## rhombohedral Ga6BiPO14 (space group R3m)
PBE results
ΔEf: -1.61 eV per atom